crystal & symmetry & system & functional & remark & result \\
\hline
InIr₈ & I4/mmm & - & WC & - & density of states within about 0.2 eV of the Fermi energy 1.170 states/eV per atom \\
C₅HfTi₄ (001) surface & I4/m & 8.7 Å film & DFT-PBEsol & - & density of states within about 0.2 eV of the Fermi energy 0.204 states/eV per atom \\
Al₃V₅ (100) surface & I4/mmm & 9.1 Å film & DFT-r2SCAN & - & density of states within about 0.2 eV of the Fermi energy 0.825 states/eV per atom \\
SrCaAuAl & Amm2 & - & r2SCAN+SOC & - & density of states within about 0.2 eV of the Fermi energy 0.766 states/eV per atom; average Fermi velocity 4.170 10⁵ m/s \\
NbPd2 & Immm & (010) surface, 11.7 Å film & HSE03 & - & density of states within about 0.2 eV of the Fermi energy 0.662 states/eV per atom \\
Ta2WMoP4 & P-6m2 & - & DFT-PBEsol & - & density of states within about 0.2 eV of the Fermi energy 0.442 states/eV per atom; G_H 140.0 GPa; VRH-averaged elastic modulus E 349.2 GPa; elastic tensor component C11 338.0 GPa; elastic tensor component C12 129.5 GPa; elastic tensor component C13 177.6 GPa \\
CrRu₃ & Pmmn & - & optB88-vdW & - & density of states within about 0.2 eV of the Fermi energy 1.005 states/eV per atom \\
GeSeTe & P3m1 & 2D sheet, 2 layers & rMS-RPBEl & - & density of states within about 0.2 eV of the Fermi energy 0.544 states/eV per atom \\
AlTaTi (101̄0) surface & P6₃/mmc & 3.9 Å film & SCAN+rVV10 & - & density of states within about 0.2 eV of the Fermi energy 1.093 states/eV per atom \\
AsGeY₂ & - & (010) surface slab, about 11 Å thick (on the ordered crystal's own axes), with Lu for the outermost Y & DFT-PBEsol & - & density of states within about 0.2 eV of the Fermi energy 0.467 states/eV per atom \\
Ge₃Rh₅ (100) surface & Pbam & 5.4 Å film & r2SCAN+D3(BJ)-ATM & - & density of states within about 0.2 eV of the Fermi energy 0.827 states/eV per atom \\
LaPd7As2 & I4/mmm & (100) surface, 8.3 Å film & DFT-r2SCAN & - & density of states within about 0.2 eV of the Fermi energy 0.415 states/eV per atom \\
C₄Hf₅N (001) surface & I4/m & 4.6 Å film & optPBE-vdW & - & density of states within about 0.2 eV of the Fermi energy 0.316 states/eV per atom \\
AlIn₂La₆ (101̄0) surface & P6̄2m & 7.3 Å film & HSE12s & - & density of states within about 0.2 eV of the Fermi energy 1.295 states/eV per atom \\
Al₄Co₅Ga & P4/mmm & - & DFT-HSE06 & - & density of states within about 0.2 eV of the Fermi energy 0.231 states/eV per atom \\
hcp Sn & P63/mmc & (0001) surface, 21.3 Å film & DFT-PBEsol & - & density of states within about 0.2 eV of the Fermi energy 0.585 states/eV per atom \\
Nb₈Pd & - & (001) surface slab, about 14 Å thick ({110} on the underlying cubic axes), with Zr for the outermost Nb & DFT (LDA) & - & density of states within about 0.2 eV of the Fermi energy 1.376 states/eV per atom \\
Ge2C & I41/amd & (110) surface, 11.0 Å film & r2SCAN+rVV10 & - & density of states within about 0.2 eV of the Fermi energy 0.256 states/eV per atom \\
Mo₈Ta (110) surface & I4/mmm & 20.0 Å film & DFT-HSE06 & - & density of states within about 0.2 eV of the Fermi energy 0.521 states/eV per atom \\
YbAu2 & I4/mmm & (110) surface, 7.8 Å film & DFT-r2SCAN & doubtful & density of states within about 0.2 eV of the Fermi energy 4.134 states/eV per atom \\
Ag₃GeSi₂Y₃ (101̄0) surface & P6̄2m & 12.1 Å film & MS-PBEl & - & density of states within about 0.2 eV of the Fermi energy 0.254 states/eV per atom \\
CMo₂Ta & - & (112̄0) surface slab, about 8 Å thick (on the ordered crystal's own axes), with W for the outermost Mo & DFT-HSE06 & - & density of states within about 0.2 eV of the Fermi energy 0.530 states/eV per atom \\
Co₃Ga₂Ge₂ (100) surface & Immm & 7.8 Å film & DFT-PBEsol & - & density of states within about 0.2 eV of the Fermi energy 0.764 states/eV per atom \\
Ga₄LaTi₂ (100) surface & I4/mmm & 13.7 Å film & r2SCAN+SOC & - & density of states within about 0.2 eV of the Fermi energy 0.937 states/eV per atom \\
Ir₃Rh₅ (110) surface & P4/mmm & 9.5 Å film & DFT-r2SCAN & doubtful & density of states within about 0.2 eV of the Fermi energy 1.298 states/eV per atom \\
Cu₂STe & P4mm & 2D sheet, 2 layers & r2SCAN+D3(BJ) & - & density of states within about 0.2 eV of the Fermi energy 0.637 states/eV per atom \\
Hf₃Zn₂ (101) surface & P4/mmm & 12.7 Å film & DFT-HSE06 & - & density of states within about 0.2 eV of the Fermi energy 0.583 states/eV per atom \\
Mo₂Pd₆Pt (100) surface & C2/m & 11.0 Å film & TM & - & density of states within about 0.2 eV of the Fermi energy 0.880 states/eV per atom \\
SbScY & P4/nmm & - & MS-PBEl & - & density of states within about 0.2 eV of the Fermi energy 0.817 states/eV per atom \\
TaMo3CN & Imm2 & (100) surface, 8.5 Å film & MS-PBEl & - & density of states within about 0.2 eV of the Fermi energy 0.561 states/eV per atom \\
Ir₅Pt (101) surface & P4/mmm & 10.6 Å film & r2SCAN+SOC & - & density of states within about 0.2 eV of the Fermi energy 1.083 states/eV per atom \\
Ba₅O₄ (100) surface & I4/m & 8.7 Å film & DFT-HSE06 & - & density of states within about 0.2 eV of the Fermi energy 0.352 states/eV per atom \\